According to rVV10, trigonal TiSTe (space group P-3m1, No. 164) ((0001) biaxial strain, ε∥ = -4.5%, ε⊥ = 0) has a density of electronic states g(E) within roughly 0.2 eV on either side of the Fermi level of 0.553 states/eV per atom, a ΔE vs. the undeformed cell of 41.01 meV atom⁻¹ and a direction-averaged in-plane stress σip (positive for tension) of -6.720 GPa.

According to r2SCAN, triclinic AuTiCl₆ (space group P-1, No. 2) has a maximum spin magnetic moment on a single atom of 0.395 μB.